Simulation summary

When CuGe₂La₃ [Pnma] is calculated with r2SCAN, the cell volume per atom is 26.9 Å3/atom.
When Ga₂Ta₂Zr [P4/mbm] is calculated with r2SCAN, the mean Bader basin volume V_Bader of Zr is 15.2 Å³, the mean Bader basin volume V_Bader of Ta is 18.5 Å³ and the mean Bader basin volume V_Bader of Ga is 17.5 Å³.
When F₆MgPd [P3̄1c] is calculated with r2SCAN, the mean Bader basin volume V_Bader of Mg is 4.6 Å³, the mean Bader basin volume V_Bader of Pd is 10.2 Å³ and the mean Bader basin volume V_Bader of F is 13.2 Å³.
We ran r2SCAN on La5YCu6 [Immm] and found that its average Bader charge of La is 1.19 e, its average Bader charge of Y is 1.54 e and its average Bader charge of Cu is -1.25 e.
We ran r2SCAN on Ho₂O₂Sb [I4/mmm] and found that its electronic density of states N(EF) with SO coupling is 0.12 per eV per atom.
We ran r2SCAN on the 99Ru Mössbauer parameters of RuScSi₂Y [I4̄m2] and found that its Ru Mössbauer isomer shift with respect to ruthenium metal is -0.33 mm/s, its electric quadrupole interaction parameter eQV_zz for ruthenium is -0.07 mm/s, its EFG tensor eigenvalue Vzz for Ru is -0.92 ×10²¹ V/m² and its electric field gradient asymmetry η at the ruthenium nucleus is 0.00.
We ran r²SCAN+rVV10 on PdSe₂Tl₂ [Pbam] and found that its lightness (L*) is 71, its CIELAB red-green coordinate a* is 3, its yellowness (b*) is 2 and its chroma (C*ab) is 4.
When N₃P₂Sr₈ [C2/m] is calculated with r²SCAN+rVV10, the calculated bandgap is 0.00 eV.
When CaCu₂O₆Sr₃ [Cm] is calculated with r2SCAN, the elastic constant C11 is 219 GPa, the elastic constant C12 is 92.1 GPa, the elastic constant C13 is 61.4 GPa, the elastic constant C22 is 225 GPa, the elastic constant C23 is 53.3 GPa and the elastic constant C33 is 168 GPa.
When SV₄Zr₉ [Cmcm] is calculated with r2SCAN, the average Bader charge of Zr is 0.47 e, the average Bader charge of V is -0.61 e and the average Bader charge of S is -1.76 e.
We ran r2SCAN on Mn₅Si₂V [R3̄m] and found that its ρ × λ (worst axis) is 25.9 ×10⁻¹⁶ Ω m² and its degree of spin polarization of the current is 100 %.
When Nb₂RuV [P4/mmm] is calculated with r2SCAN, the width of the energy range where the principal components of Re ε differ in sign is 0.00 eV and the ⟨ε2^inter⟩ (800–2500 nm) is 53.